PBEsol predicts that RbLiH$_2$Br$_2$Cl$_2$ (space group C2, no. 5) (uniaxial strain ∥ [010]: +2.4%, transverse dimensions constant) has a directionally averaged hole effective mass (harmonic mean) of 1.870 m0.
SOGGA11 predicts that Ca6SnSiO2 (space group P4/mmm) has a directionally averaged hole effective mass (harmonic mean) of 0.112 m0, a G$_{VRH}$ of 41.00 GPa, a modulus of elasticity (Hill average) of 94.96 GPa, an elastic stiffness c11 of 106.0 GPa and an elastic stiffness c12 of 11.77 GPa.
GLLB-SC gives CsRbK$_2$Sr$_4$Bi$_4$ (space group I4mm, no. 107) ((001) plane strained biaxially by -0.8%) a directionally averaged hole effective mass (harmonic mean) of 1.040 m0.
LDA gives ZrTeSe$_4$ (space group C2/m, no. 12) a directionally averaged hole effective mass (harmonic mean) of 0.090 m0.
r²SCAN gives LiH$_3$N$_3$C$_3$S$_3$Cl (space group R3m, no. 160) a directionally averaged hole effective mass (harmonic mean) of 1.059 m0.
PBEsol predicts that Mg$_4$HgO$_5$ (magnesium mercury oxide) (space group I4/m, no. 87) (remark: doubtful) has a directionally averaged hole effective mass (harmonic mean) of 1.824 m0.
r2SCAN+D3(BJ) gives InGaS$_3$ (indium gallium sulfide) (space group Cmc2$_1$, no. 36) (-1% uniaxial deformation along [001]) a directionally averaged hole effective mass (harmonic mean) of 0.811 m0, an E$_{strain}$ of 0.870 meV atom⁻¹ and a stress along the uniaxial loading direction (positive for tension) of -1.201 GPa.
r2SCAN+D3(BJ) predicts that Sc$_2$Bi$_2$Sb$_2$Te$_9$ (space group Cm, no. 8) (pressure: 4 GPa) has a directionally averaged hole effective mass (harmonic mean) of 0.155 m0.
PBEsol gives Nb2SbO7F (space group Cmmm) (-3% biaxial strain in the (001) plane) a directionally averaged hole effective mass (harmonic mean) of 2.093 m0, an E$_{strain}$ of 44.50 meV atom⁻¹ and a direction-averaged in-plane stress σ$_{ip}$ (positive for tension) of -20.94 GPa.
r²SCAN predicts that CdHfN$_2$ (cadmium hafnium nitride) (space group I4$_1$/amd, no. 141) has a directionally averaged hole effective mass (harmonic mean) of 0.592 m0.
HSE06 gives SrCdW$_2$O$_8$ (strontium cadmium tungsten oxide) (space group I-4, no. 82) (remark: doubtful) a directionally averaged hole effective mass (harmonic mean) of 2.361 m0.
PBEsol gives Ti$_4$IrRh$_3$As$_4$ (titanium iridium rhodium arsenide) (space group P-43m, no. 215) a directionally averaged hole effective mass (harmonic mean) of 0.562 m0, a G$_{VRH}$ of 61.83 GPa, a modulus of elasticity (Hill average) of 166.1 GPa, an elastic stiffness c11 of 234.9 GPa and an elastic stiffness c12 of 147.2 GPa.
r2SCAN+D3(BJ) predicts that SrAl$_2$P$_2$ (strontium aluminum phosphide) (space group P6$_3$/mmc, no. 194) has a directionally averaged hole effective mass (harmonic mean) of 0.221 m0.
PBEsol predicts that Cd$_5$ZnS$_3$Se$_3$ (space group P3m1, no. 156) has a directionally averaged hole effective mass (harmonic mean) of 0.225 m0.
rev-vdW-DF2 gives HfPtS4 (space group P1) (at 6 GPa) (remark: doubtful: the gap is so narrow that the bands may be inverted) a directionally averaged hole effective mass (harmonic mean) of 0.511 m0.
r2SCAN+D3(BJ) predicts that InAl3Se4 (space group P63mc) has a directionally averaged hole effective mass (harmonic mean) of 0.474 m0 and a median optical transition energy E$_{med}$ of 5.490 eV.
mBEEF gives CuSiO$_3$ (space group Pmma, no. 51) ((001) plane strained biaxially by -1.6%) (remark: not the ground state; doubtful) a directionally averaged hole effective mass (harmonic mean) of 2.079 m0.
TASK predicts that layered hexagonal MgMoN$_2$ (+0.5% uniaxial deformation along [11-20]) has a directionally averaged hole effective mass (harmonic mean) of 0.392 m0.
PBEsol gives TlAuCdS$_2$ (thallium gold cadmium sulfide) (space group P2/c, no. 13) (in the unit cell of TlAgCdS$_2$) a directionally averaged hole effective mass (harmonic mean) of 0.856 m0, a G$_{VRH}$ of 6.73 GPa, a modulus of elasticity (Hill average) of 18.70 GPa, a Poisson's ratio (Hill) of 0.389 and a longitudinal acoustic velocity (polycrystalline average) of 2.188 km/s.
rev-vdW-DF2 gives C$_6$N$_4$ (space group P2$_1$/c, no. 14) ((010)-plane biaxial strain: +1.6%, cell clamped out of plane) (remark: doubtful) a directionally averaged hole effective mass (harmonic mean) of 2.195 m0.
EV93 gives CaMgGe$_2$P$_4$ (space group I-4, no. 82) a directionally averaged hole effective mass (harmonic mean) of 0.457 m0.
vdW-DF3-opt1 predicts that Pb$_3$ZrTi$_2$O$_9$ (lead zirconium titanium oxide) (space group Cmmm, no. 65) (pressure: 6 GPa) has a directionally averaged hole effective mass (harmonic mean) of 0.449 m0.
r²SCAN predicts that MgHg$_2$Zn$_3$Te$_6$ (magnesium mercury zinc telluride) (space group P3m1, no. 156) ((10-10) plane strained biaxially by -3.6%) has a directionally averaged hole effective mass (harmonic mean) of 0.233 m0, an E$_{strain}$ of 20.15 meV atom⁻¹ and a direction-averaged in-plane stress σ$_{ip}$ (positive for tension) of -2.809 GPa.
AM05 gives LiTlO (lithium thallium oxide) (space group Pmmn, no. 59) (remark: doubtful) a directionally averaged hole effective mass (harmonic mean) of 0.577 m0.